Crystal & Theory & Remark & Nearest N neighbor distance at the minimum-energy binding site [Å] & Adsorption height at the most stable site, measured from the clean surface's topmost atom [Å] & q_Bader at the most stable adsorption site [e] & Absolute Hirshfeld spin moment of the adatom at its most stable site [Bohr magnetons] \\
\hline
P monomer on bare ZrN(100) & r²SCAN+rVV10 & the program warned about an electronic state & 1.78 & 1.54 & -0.38 & 0.00 \\